1. GaCr(BO3)2 (R-3): r2SCAN cell volume per atom 8.6 Å³ per atom
2. ordered HfGe0.4Si0.6O4 (I-4), point defect Ni_i: the study of a defect (r2SCAN, against HSE06's band edges) defect formation enthalpy at mid-gap EF under the growth conditions most favourable to the defect 3.08 eV, formation energy of interstitial Ni at mid-gap, referenced to elemental Ni 3.01 eV
3. UZr3C4 (Cmmm): r2SCAN (remark: the magnetic order is undecided) net spin moment 0.00 μB/atom
4. CaTiTeO6 (P21/c): r2SCAN calculated Eg 2.93 eV